Simulation summary

substitutional Ag on the Mo site in freestanding 2H-MoSe$_2$ monolayer was studied in rev-vdW-DF2 (remark: such values missed their lab check), where its (-2/-1) charge transition level above the VBM equals 1.87 eV, its (-2/-1) charge transition level below the CBM equals -0.37 eV and its vacuum-referenced (-1/-2) charge transition level equals -3.67 eV.

Within r2SCAN molecular dynamics, a recoiling W atom in tungsten(IV) selenide (2H, PKA with 6 Se neighbours, 150 atoms, T = 0 K, r2SCAN+rVV10 lattice, direction [-1 0.5 0.5 0.29], 24° from the closest bond vector, passing 1.0 Å from the Se atom 2.3 Å ahead) is found to have a peak displacement of the struck atom (6.91 eV recoil) of 0.86 angstrom, a peak displacement of the struck atom (9.95 eV recoil) of 1.11 angstrom, a peak displacement of the struck atom (14.3 eV recoil) of 1.82 angstrom, a peak displacement of the struck atom (17.2 eV recoil) of 2.03 angstrom, a peak displacement of the struck atom (20.6 eV recoil) of 2.46 angstrom and a peak displacement of the struck atom (24.8 eV recoil) of 3.22 angstrom.

Cd on Al's site in ScAl7N8 (Cm) (an ordered alloy, on the 2a site with 4 N neighbours at a mean 1.91 Å) was studied in r2SCAN, where its QTAIM charge of the Cd atom with the defect in the 0 charge state equals 0.97 e and its QTAIM charge of the Cd atom with the defect in the -1 charge state equals 0.93 e.

Within ωB97M-V/C-PCM//B3LYP-D4, aqueous-phase scission of the scandium–oxygen bond in Sc(OH)F(H$_2$O)-OSc(OH)$_2$(H$_2$O) (a molecular model for Sc$_2$O$_3$) by H$_2$O$_2$ (whose oxygen–oxygen bond stays intact) (pathway other than the lowest located, new ligand first coordinates at the metal center, 3 additional waters treated explicitly, 1 molar etchant) (remark: this method missed its lab check; a structure keeps a stray imaginary mode; the metal has fewer neighbors than in many solids, so may react far more easily than its film; the metal may hold too few waters; ωB97M-V's barriers on metals are below measured ones; forms with a further bridge, which can be much lower, were left out) is found to have an activation free energy at 25 °C (largest rise from the reactants or any earlier minimum) of 50.3 kJ/mol.

An O atom (bonded to 1 H at 0.97 Å and 2 Si at 1.79 to 1.80 Å; bonded to the added H; 0.5 Å into the amorphous SiO2 from the interface) at N on C's site with added H (charge +2; 0.5 Å into the 4H-SiC from the interface) in a stack of SiO2 on 4H-SiC(11-20) was studied in HSE06 ΔSCF (remark: atoms' shifts narrowly missed their lab check; one small model of the interface), where its ΔE$_B$(O 1s) relative to the same atom in the defect-free system equals 4.42 eV.

Within HSE06, the H-Zr pair (H$_\text{i}$–Zr$_\text{Al}$) in sapphire (aluminium oxide) (charge -1, spin 1/2, about C1 symmetry, nucleus: O with 4 Al at 1.85 to 1.99 Å, 3.21 Å from the atom with the most spin) is found to have a smallest-magnitude principal value of the ¹⁷O hyperfine tensor of -6.18 MHz, a ¹⁷O A-tensor eigenvalue of intermediate magnitude of -6.25 MHz, a ¹⁷O principal hyperfine coupling constant (largest in magnitude) of -8.97 MHz and a core-polarization contribution to the ¹⁷O isotropic hyperfine coupling constant of 0.37 MHz.

The reaction Zr* + 2 B(CH3)3(g) → [2 B in Zr's place, with 2 CH3 adsorbed]* + Zr(CH3)4(g) at a top Zr atom (originally bonded to 6 O) on bare monoclinic ZrO2(-111) (1.33 nm² cell) was studied in RPBE//r2SCAN+rVV10 (remark: not checked against measurements), where its energy of reaction for the conversion equals 4.45 eV.

wurtzite GaN co-doped with Ca (12.5% of cation sites) and Ge (12.5% of cation sites) (no applied stress, one quasirandom Ga$_{36}$Ca$_6$Ge$_6$N$_{48}$ supercell, lowest-energy route found for polarity inversion of 48 f.u., path unconstrained) was studied in HSE06 on r2SCAN+rVV10 geometries, where its calculated VBM–CBM gap (at the transition state) equals 2.37 eV.

Within HSE06, interstitial O near the interface of Al2O3 on 4H-SiC(0001) (0.4 Å into the amorphous Al2O3 from interface 2, the C face, (000-1), of 4H-SiC against Al2O3, bonded to 3 Si at charge +2, bonded to 2 Al + 1 C at charge -2) (remark: one site in one model; a metastable level; includes a wider rearrangement of the stack; the defect moves or rebonds away from this site; its depth differs with its charge; this method missed its lab check; includes rebonding) is found to have a configuration coordinate displacement ΔQ for the +1/0 transition of 19.2 amu^½ Å.

the gas-phase dissociative ionization e⁻ + BMe2(Me-amd) → BMe(Me-amd) + CH3⁺ + 2 e⁻ (Me-amd: N,N'-dimethylacetamidinato) was studied in ωB97M-V//ωB97X-D3(BJ) (remark: not checked against measurements), where its thermochemical onset at 0 K equals 13.18 eV.

Within HSE06-D3(BJ)//r2SCAN+rVV10, the reaction O-H* + W(NtBu)2(NMe2)2 → O-W(NtBu)2(NMe2)* + HNMe2 (first ligand exchange) on a-InGaZnO$_4$ at a surface coverage of 6.9 OH/nm² (slab area 1.16 nm² per cell) (remark: not checked against measurements; one patch of a glass that a learned potential made) is found to have an adsorption energy E$_{ads}$ of the reactant (negative = exothermic) of -1.48 eV, an E(separated products) − E(separated reactants) of -1.49 eV, a reaction energy ΔE at the best site sampled, with reactants and products at infinite separation of -1.63 eV, an E(adsorbed products before desorption) − E(separated reactants) of -2.00 eV and a ΔE$_{des}$ (gaseous product) of 0.51 eV.

Within HSE06, the C-P pair (C$_\text{i}$–P$_\text{C}$) in 4H-carborundum (at the h site of C, total magnetic moment 1 μ_B for q = 0 and 0 μ_B for q = -1) (remark: such barriers missed their lab check, and real ones can be far lower) is found to have a height of the crossing point above the initial-state minimum in the configuration coordinate diagram, electron capture at q = 0 of 0.19 eV, a ΔE$_b$ for e⁻ capture (Marcus), initial charge state 0 of 0.12 eV and an activation barrier for capture of a hole at charge -1, Marcus model of 2.30 eV.

one carbon atom incorporated on the titanium sublattice of TiSi at 0.4 Å below the Si/Ti-terminated (210) face (axes b < c < a, C relaxes off the site) was studied in rev-vdW-DF2 (remark: this method missed its lab check on pure metals), where its substitution energy of C for Ti (C referenced to gas-phase CH$_4$ minus 2 H$_2$, Ti to solid Ti) equals 4.18 eV and its solute segregation energy (zero at the corresponding site 5.1 Å deep, negative where this site is more stable) equals -1.29 eV.

Within RPBE on rescaled rev-vdW-DF2 geometries, Pd in place of one Si atom 4.5 Å below the Si-terminated hexagonal MoSi2(10-11) surface (remark: the same calculation in rev-vdW-DF2 missed its lab check on pure metals) is found to have a Pd-for-Si substitution energy vs. solid palladium and silicon of 1.39 eV.

Within r2SCAN, an extra Ir atom in amorphous La2Si2O7 (charge +2, mean over cells' lowest sites) (remark: this method missed its lab check; a learned potential made the glass) is found to have a shortest Ir–X distance (X = any atom) of 1.94 angstrom.

Si DB with Si_2O backbonding near the Al$_2$O$_3$/Si(001) interface (0.6 Å into the Si from interface 1, the upper (001) face of Si against Al2O3, total charge +1, reaction: Si-H → bare Si + H in a nearby bond) was studied in r2SCAN + harmonic transition-state theory (remark: one path at one site in one model; only H's modes are counted; no tunnelling; the same calculation in HSE06 missed its lab check), where its factor by which the reverse reaction is faster with hydrogen than with deuterium at 125 °C equals 1.9 and its factor by which the reverse reaction is faster with hydrogen than with deuterium at 400 °C equals 1.6.

Within HSE06, the vacancy-O pair (V$_\text{As}$–O$_\text{As}$) in gallium(III) arsenide (net spin moment: 0 μB for charge 0, 1 μB for charge -1) (remark: one charge is never the lowest (negative U); the same atoms are lower as another defect; such values missed their lab check) is found to have a Franck–Condon shift d$_{FC}$ in charge state 0, from the geometry of charge state -1 of 0.37 eV, a S (q = 0, from the q = -1 geometry) of 29, an effective phonon energy ħΩ in charge state 0, along the 0/-1 configuration coordinate of 12 meV, a Franck–Condon shift d$_{FC}$ in charge state -1, from the geometry of charge state 0 of 0.34 eV, a S (q = -1, from the q = 0 geometry) of 26 and an effective phonon energy ħΩ in charge state -1, along the 0/-1 configuration coordinate of 13 meV.

Within r2SCAN, an O atom (bonded to 4 In; 2.75 Å from the defect) at interstitial H (charge -1; as a hydroxyl; nearest metals In at 2.4 Å, Zn at 2.5 Å, In at 2.7 Å, In at 2.9 Å and In at 2.9 Å) in amorphous In-Zn-O with In:Zn = 5:1 (remark: not checked against measurements; a learned potential made the glass; it may ionize in a larger cell; metals trap two of the electrons, and in HSE06 such forms are almost never as stable as charge +1; without the cell's charged background, about 0.2 eV higher per unit of positive charge; with the core hole its sign may differ) is found to have an initial-state O 1s core-level binding energy shift relative to the O average in the defect-free film of -0.06 eV and an O 1s BE shift (initial state only, same atom, defective minus pristine) of -0.19 eV.

Within rev-vdW-DF2, the band of the Hf-N stretch of NH2 bonded to Hf (mixed with the motion of the slab's own bonds; one mode per cell) at the reacting site after the step O-HfCl3* + NH3 → O-HfCl2(NH2)* + HCl (earlier: HfCl4 binds at O-H and loses Cl as HCl) on α-cristobalite SiO$_2$(101) with a single-silanol density of 4.9 nm⁻² (supercell cross-section 1.6 nm²) (remark: such values missed their lab check in r2SCAN+rVV10; the product may have lower forms; less sure, as it couples to atoms that were held) is found to have a harmonic vibrational wavenumber ν̃ of 576 1/cm.

Within RPBE on r2SCAN+rVV10 geometries, a shorted capacitor of polar (Pca21) Hf0.5Zr0.5O2 (001) between CoSi2(110) electrodes (8 cation planes thick, ordered alloy, fluorite-type CoSi2 strained to fit the film, abrupt single-domain model, polarization counted from cubic fluorite) (remark: not checked against measurements) is found to have an electric field across the film thickness (negative when opposing the polarisation) of 2.4 MV/cm.

The etch step CF3(g) → CF3 (on the site's neighbour Si), with none of the surface's bonds parted (the first reaction of CF3• near the Si-Si back bond of (*Si)2(*SiF)SiF) on F-Si(100) surface (2×1, 1 F on each dimer atom) (supercell cross-section 1.18 nm²) was studied in r2SCAN+rVV10, where its length of the newly formed Si–C bond in the product equals 2.00 angstrom.

A Rh-for-Si substitution in beta-trisilicon tetranitride (spin-1 center in the -1 charge state, symmetry close to C1) was studied in HSE06, where its spin population summed over all N atoms equals 0.63 electrons, its spin population summed over all Rh atoms equals 1.27 electrons and its spin population summed over all Si atoms equals 0.10 electrons.

Within G0W0@ωB97X-D3(BJ)//ωB97X-D3(BJ), gaseous Co(CO)(NO) (name: carbonyl(nitrosyl)cobalt) (remark: not checked against measurements; spin-contaminated) is found to have a binding energy of occupied level 13, counted from the highest, with levels of like energy grouped of 15.8 eV, a binding energy of occupied level 14, counted from the highest, with levels of like energy grouped of 16.2 eV, a binding energy of occupied level 15, counted from the highest, with levels of like energy grouped of 16.4 eV, a binding energy of occupied level 16, counted from the highest, with levels of like energy grouped of 17.0 eV, a binding energy of occupied level 17, counted from the highest, with levels of like energy grouped of 19.5 eV and a binding energy of occupied level 18, counted from the highest, with levels of like energy grouped of 20.3 eV.

A Zn atom (bonded to 4 O and 1 H; to 4 O without the defect; 1.82 Å from the defect) at interstitial H (charge -1; as H on metal; nearest metals Ga at 1.6 Å, Zn at 1.8 Å, Ga at 2.9 Å, Ga at 3.2 Å and In at 3.4 Å) in amorphous InGaZnO_x (In/Ga/Zn molar ratio 3/2/1) was studied in HSE06 on r2SCAN geometries (remark: such values missed their lab check; a learned potential made the glass; usually not the lowest form at this charge), where its ⁶⁷Zn NQCC (C_Q) equals 7.5 MHz.

the gas-phase dissociative ionization e⁻ + TeMe(OtBu) → Te(OtBu) + CH3⁺ + 2 e⁻ was studied in ωB97M-V//ωB97X-D3(BJ) (remark: not checked against measurements), where its thermochemical onset at 0 K equals 11.96 eV.

gaseous Ni(CO)3 (name: tricarbonylnickel) was studied in binary-encounter-Bethe (BEB) theory on G0W0 levels//ωB97X-D3(BJ) (remark: not checked against measurements), where its Maxwell-averaged electron ionisation rate coefficient ⟨σv⟩ at T$_e$ = 2 eV equals 4.1e-16 m³/s, its Maxwell-averaged electron ionisation rate coefficient ⟨σv⟩ at T$_e$ = 3 eV equals 2.6e-15 m³/s, its Maxwell-averaged electron ionisation rate coefficient ⟨σv⟩ at T$_e$ = 5 eV equals 1.5e-14 m³/s and its Maxwell-averaged electron ionisation rate coefficient ⟨σv⟩ at T$_e$ = 10 eV equals 7.5e-14 m³/s.

Within HSE06 on r2SCAN geometries, a Ga atom (bonded to 4 O at 1.81 to 1.98 Å) in amorphous Ga-Zn-O with Ga:Zn = 1:2 (non-defective cell, melt-quench realization 7) (remark: such values missed their lab check; a learned potential made the glass) is found to have a ⁷¹Ga quadrupolar coupling constant C_Q of 24.2 MHz.

the aqueous cleavage of the Si-Ge bond of Si(OH)3-Ge(GeH3)3 (a cluster model of SiGe) by F⁻ (3 further explicit waters, etchant at 1 mol/L, associative path) was studied in ωB97M-V/C-PCM//B3LYP-D4 (remark: this method missed its lab check), where its reactant-complex free energy at 25 °C, referenced to the free reactants equals 10.3 kJ/mol, its ΔG‡(TS1) vs. separated reactants (Si–F formation, 25 °C) equals 40.3 kJ/mol, its Gibbs free energy at 25 °C of adduct intermediate Int1 referenced to the infinitely separated reactants equals 14.0 kJ/mol, its ΔG of TS2 vs. separated reactants (Si–Ge cleavage, 25 °C) equals 9.3 kJ/mol, its relative Gibbs energy ΔG of INT2 (bond cleaved, incoming group bound to the central atom, 25 °C, separated reactants as zero) equals -40.4 kJ/mol and its Gibbs free energy of TS3 (H transfer) relative to the separated reactants at 25 °C equals -2.3 kJ/mol.

Within ωB97M-V/SMD//B3LYP-D4 with 12 explicit outer waters plus a DLPNO-CCSD(T) correction found without them, the aqueous ligand exchange reaction [Hf(C$_2$O$_4$)(OH)$_4$]²⁻ + C$_2$H$_2$O$_4$ → [Hf(C$_2$O$_4$)$_2$(OH)$_2$(H$_2$O)]²⁻ + H$_2$O (ligand, in any protonation state: oxalate) (remark: not checked against measurements, and ωB97M-V/SMD's mean absolute error on binding constants is 2.5 log units) is found to have a log10(K$_{eq}$) at T = 25 °C of 17.9.

Al on Hf's site next to a vacancy of O in HfO2 (Pca21) (charge 0, spin 1/2, on the O site with 4 Hf at a mean 2.18 Å, about C1 symmetry, nucleus: Hf with 6 O at 2.03 to 2.25 Å, 3.42 Å from the atom with the most spin) was studied in HSE06 (remark: hardly checked against measurements for such a metal; the electron may be partly the host's own; the orbital term is left out, and may be large; the isotropic part lacks core polarization), where its ¹⁷⁷Hf isotropic hyperfine parameter a$_{iso}$ equals 23.5 MHz and its axial part (A∥ − A$_{iso}$)/2 of the ¹⁷⁷Hf hyperfine tensor equals 7.07 MHz.

Within r2SCAN, an interstitial F atom in zirconium boride (P6/mmm, No. 191) (F at its preferred site, with 3 Zr and 8 B in its coordination shell) is found to have a net Bader charge of fluorine of -0.86 e and a Bader atomic volume of fluorine of 7.0 Å³.

Within ωB97M-V//ωB97X-D3(BJ), the gas-phase oxidative addition Ru(tmm)(CO)2 + Cl2 → Ru(tmm)Cl2(CO)2 (tmm: trimethylenemethane) (remark: this method missed its lab check on transition metals' reaction enthalpies; a species has a lower, rearranged form) is found to have a heat of reaction ΔH at 298 K of -186.4 kJ/mol, a ΔG of reaction at 100 °C and 1 bar of -128.6 kJ/mol, a ΔG of reaction at 200 °C and 1 bar of -112.8 kJ/mol, a ΔG of reaction at 300 °C and 1 bar of -97.2 kJ/mol and a ΔG of reaction at 400 °C and 1 bar of -81.6 kJ/mol.